DFT results

non-crystalline InGaZnO$_4$ formed by cooling at 3 kelvin per picosecond, Zn atom (bonded to 4 O; 3.88 Å from the defect) at an O vacancy holding two H (charge 0; as two H on metals; the missing O was bonded to 3 Ga; nearest metals Ga at 1.6 Å, Ga at 2.1 Å, Ga at 2.8 Å, Ga at 2.9 Å and Zn at 3.3 Å) | HSE06 on r²SCAN geometries (remark: such values missed their lab check; a learned potential made the glass; includes a lasting rearrangement of the glass) | quadrupole coupling C_Q of ⁶⁷Zn: -23.6 MHz